First-principles data

Crystal, Space group, System, Method, Result
Cd3ZnSTe3, R3m, "(11-20) biaxial strain, ε = +1.5%", Stillinger-Weber (force field), volume 30.6 Å³/atom
BaCu3O4, Cmmm, +4.5% uniaxial strain parallel to [001], DFT-LDA, net magnetic moment 0.00 μB/atom